{"formula": "Cd₃Cs₂S₄", "sg": "Ibam, #72", "case": "(011) face", "xc": "r²SCAN", "surface energy γ [J m-2]": 0.4}
{"formula": "V₈NaS₁₀", "sg": "Pm, #6", "xc": "HSE", "computed E_gap [eV]": 0.0}
{"formula": "Ga₃Ni₈Fe", "sg": "Immm, #71", "xc": "r²SCAN", "volume [Å3/atom]": 11}
{"formula": "KNaSbAsF₁₀", "sg": "P1, #1", "xc": "r2SCAN+rVV10", "crystallographic density D_x [g/cc]": 3.52, "decomposition energy (negative if stable) [meV per atom]": 46, "cohesive energy E_c [eV/atom]": 3.86}